Calculated properties

PET-OMat-S (machine-learned potential) predicts that a sulfur-on-phosphorus substitution (SP) (site 2 of 2) in Al7As3P4 (#146) (1 out of 12) has a substitution energy E_sub of -0.30 eV. PBEsol predicts that the (11-20) surface of CoCu2Al4 (R-3m) (5.5 Å film) has a surface energy per unit area of 1.50 J/m^2. r²SCAN+D3(BJ) predicts that HfNb2Se6 (#12) has a lattice parameter along the a axis of 13.82 Å, a lattice parameter b of 3.570 Å, a unit-cell edge length c of 8.800 Å, a ρ of 6.760 g/cm3, a mean NN distance of 2.602 Å and an interaxial angle β in the conventional cell of 108.5 °. GW (G0W0@r²SCAN) gives Rb2TiCl4Br2 (I4/mmm) a computed energy band gap of 4.52 eV. HSE12s predicts that a (110) thin film of Ag5Mg4Zn (≈9 Å thick, Mg → Cd substitution at the outermost Mg sites) (remark: doubtful) has an electronic density of states near the Fermi level (within about 0.2 eV) of 0.252 states/eV per atom. r2SCAN gives Mg substituting for In (site 3 of 3) in In3N2P (Cmc21) (1 in 12) an electronic density of states near the Fermi level (within about 0.4 eV) of 0.102 states/eV per atom. HISS gives the (100) surface of MnFeSn4 (I422) (9.7 Å film) (remark: doubtful: it includes the strain energy of another functional's geometry) a surface energy per unit area of 0.79 J/m^2. PBEsol predicts that the (100) facet of ErMn2Si2 (#139) (film thickness 7.7 Å) has a surface energy per unit area of 2.15 J/m^2.